{"compound": "Ba3Sb2O", "space_group": "Pbam", "system": "(110) surface, ending in Ba over O, from the bulk band edges", "method": "HSE", "electron affinity (EA) [eV]": 2.69}
{"compound": "Cd2SnSiAs4", "space_group": "I-4", "system": "(001) surface, ending in half a plane of As over CdSn, from the bulk band edges", "method": "r2SCAN+rVV10", "electron affinity (EA) [eV]": 4.58}
{"compound": "BeHgSe2", "space_group": "I-42d", "system": "(101) facet, top layer a half layer of Hg, then Se, from the bulk band edges", "method": "r²SCAN", "electron affinity (EA) [eV]": 4.51}
{"compound": "LaF3", "space_group": "P63/mmc", "system": "(10-11) facet, top layer F, then 2 F, from the bulk band edges", "method": "HSE", "electron affinity (EA) [eV]": 0.21}
{"compound": "In2CuAgTe4", "space_group": "I-4", "system": "(101) facet, top layer Te, then In, Te and In, from the bulk band edges", "method": "HSE", "electron affinity (EA) [eV]": 4.37}
{"compound": "V2MgO6", "space_group": "C2/c", "system": "(100) facet, top layer O, then O, V and O, from the bulk band edges", "method": "HSE", "electron affinity (EA) [eV]": 6.07}
{"compound": "ordered CdSe0.5S0.5", "space_group": "I-42d", "system": "(102) facet, top layer Cd2SeS, then Cd2SeS, from the bulk band edges", "method": "HSE", "electron affinity (EA) [eV]": 4.66}
{"compound": "Ru3Nb2Ge2", "space_group": "R3m", "system": "(10-11) facet, top layer a half layer of Ge, then Nb, from the bulk band edges", "method": "r²SCAN", "electron affinity (EA) [eV]": 3.66}
{"compound": "BaRe2O8·H2O", "space_group": "P-1", "system": "(010) facet, top layer a half layer of O2H4, then O, from the bulk band edges", "method": "HSE", "electron affinity (EA) [eV]": 3.38}
{"compound": "Cu2CaO4", "space_group": "I41/a", "system": "(101) facet, top layer a half layer of Cu, then Ca, from the bulk band edges", "method": "HSE", "electron affinity (EA) [eV]": 3.88}
{"compound": "AlCuSeS", "space_group": "Cc", "system": "(110) facet, top layer Se, then Al, from the bulk band edges", "method": "r²SCAN", "electron affinity (EA) [eV]": 3.69}
{"compound": "Ba2NbN3", "space_group": "C2/c", "system": "(001) surface, ending in N over Ba, from the bulk band edges", "method": "r²SCAN", "electron affinity (EA) [eV]": 1.66}
{"compound": "Ag2HgSnSeS3", "space_group": "Cm", "system": "(110) surface, ending in half a plane of Hg over S, from the bulk band edges", "method": "r2SCAN+rVV10", "electron affinity (EA) [eV]": 5.40}
{"compound": "AgBaSF", "space_group": "P4/nmm", "system": "(102) facet, top layer AgF, then BaS, from the bulk band edges", "method": "r²SCAN", "electron affinity (EA) [eV]": 2.37}
{"compound": "FeLa6Ge2S14", "space_group": "P3", "system": "(10-10) facet, top layer a half layer of Fe, then S, from the bulk band edges", "method": "HSE", "electron affinity (EA) [eV]": 2.83}
{"compound": "Bi2EuO4I", "space_group": "P4/mmm", "system": "(102) facet, top layer O, then O and EuBi2I, from the bulk band edges", "method": "HSE", "electron affinity (EA) [eV]": 4.03}